DFT results

Calculations on Pt4S3Se5 (space group P3m1) (+3% biaxial strain in the (0001) plane, other dimensions held) with rVV10 (remark: without LO-TO splitting) yield a maximum zone-center phonon frequency (no LO-TO splitting) of 276 1/cm.
Calculations on Cu3Au-type VPt$_3$ ([111] axis strained uniaxially by +1%) with MEAM (force field) (remark: without LO-TO splitting) yield a maximum zone-center phonon frequency (no LO-TO splitting) of 245 1/cm.
With N12, we obtain for lithium tetraiodoaluminate (space group I-4) (remark: doubtful: it relaxed to a cell whose proportions differ from the given one's by over 8%; without LO-TO splitting) a maximum zone-center phonon frequency (no LO-TO splitting) of 338 1/cm.
With vdW-DF2, we obtain for GeIBr (space group C2/m) (remark: without LO-TO splitting) a maximum zone-center phonon frequency (no LO-TO splitting) of 163 1/cm.
With DFT (PBEsol), we obtain for Cs$_2$LiAlCl$_6$ (space group Fm-3m) (under biaxial strain of +2.25% in the (111) plane) (remark: without LO-TO splitting) a maximum zone-center phonon frequency (no LO-TO splitting) of 331 1/cm.
Calculations on MnCo$_3$ (space group Pm-3m) with DFT (PBEsol) (remark: without LO-TO splitting) yield a maximum zone-center phonon frequency (no LO-TO splitting) of 286 1/cm.
With r2SCAN meta-GGA, we obtain for HfTiZnIn (space group P4mm) (+1.2% biaxial strain in the (001) plane) (remark: without LO-TO splitting) a maximum zone-center phonon frequency (no LO-TO splitting) of 223 1/cm.
Calculations on YRu (space group P6$_3$/mmc) with r2SCAN meta-GGA (remark: without LO-TO splitting) yield a maximum zone-center phonon frequency (no LO-TO splitting) of 316 1/cm.
Calculations on MgTl$_2$SiSe$_4$ (space group I-42m) with PET-OMat-S (machine-learned potential) (remark: without LO-TO splitting) yield a maximum zone-center phonon frequency (no LO-TO splitting) of 398 1/cm.
With MACE-MPA-0 (machine-learned potential), we obtain for Sr$_2$RuN$_2$ (space group I4/mmm) (remark: without LO-TO splitting) a maximum zone-center phonon frequency (no LO-TO splitting) of 764 1/cm.
Calculations on MoRh (space group P4/mmm) with r2SCAN meta-GGA (remark: without LO-TO splitting) yield a maximum zone-center phonon frequency (no LO-TO splitting) of 191 1/cm.
With PET-OMat-S (machine-learned potential), we obtain for SrCoO6Cl (space group P312) (remark: without LO-TO splitting) a maximum zone-center phonon frequency (no LO-TO splitting) of 712 1/cm.
With DFT (PBEsol), we obtain for AcBr$_2$I (space group Cmcm) (remark: without LO-TO splitting) a maximum zone-center phonon frequency (no LO-TO splitting) of 145 1/cm.
Calculations on rutile-type iridium oxide with MACE-MPA-0 (machine-learned potential) (remark: without LO-TO splitting) yield a maximum zone-center phonon frequency (no LO-TO splitting) of 661 1/cm. Measurements on it find a highest zone-centre phonon of 752 cm⁻¹ (rutile, A1g, highest of Raman-active modes only, Raman scattering).
With DFT (PBEsol), we obtain for BaGe$_3$Si (space group I4mm) (remark: without LO-TO splitting) a maximum zone-center phonon frequency (no LO-TO splitting) of 250 1/cm.
Calculations on L1₂-ordered Pt$_3$Ag ([001] axis strained uniaxially by -0.8%) with DFT (PBEsol) (remark: without LO-TO splitting) yield a maximum zone-center phonon frequency (no LO-TO splitting) of 207 1/cm.
Calculations on C15 TaV$_2$ with HISS (remark: without LO-TO splitting) yield a maximum zone-center phonon frequency (no LO-TO splitting) of 295 1/cm.
With SevenNet-l3i5 (machine-learned potential), we obtain for Mg3Nb2 (space group R-3m) (remark: without LO-TO splitting) a maximum zone-center phonon frequency (no LO-TO splitting) of 228 1/cm.
Calculations on AuLiCuPSe$_4$ (space group I-4) ([001] axis strained uniaxially by +1.5%) with DFT (PBEsol) (remark: without LO-TO splitting) yield a maximum zone-center phonon frequency (no LO-TO splitting) of 379 1/cm.
With r2SCAN meta-GGA, we obtain for CsYS$_2$O$_8$ (space group P-3m1) (lattice fixed to that of CsScS$_2$O$_8$) (remark: without LO-TO splitting) a maximum zone-center phonon frequency (no LO-TO splitting) of 1309 1/cm.
With MACE-MPA-0 (machine-learned potential), we obtain for BaCu$_4$As$_2$ (space group Cmmm) (lattice fixed to that of BaCu$_4$P$_2$) (remark: without LO-TO splitting) a maximum zone-center phonon frequency (no LO-TO splitting) of 233 1/cm.
Calculations on ordered Cd$_{0.25}$Zn$_{0.75}$S$_{0.25}$Te$_{0.75}$ (space group R3m) with Stillinger-Weber (force field) (remark: without LO-TO splitting) yield a maximum zone-center phonon frequency (no LO-TO splitting) of 401 1/cm.
Calculations on Pt$_5$Pd$_3$ (space group R-3m) with DFT (PBEsol) (remark: without LO-TO splitting) yield a maximum zone-center phonon frequency (no LO-TO splitting) of 234 1/cm.
Calculations on ScSbO4 (space group C2/m) with DFT (PBEsol) (remark: without LO-TO splitting) yield a maximum zone-center phonon frequency (no LO-TO splitting) of 838 1/cm.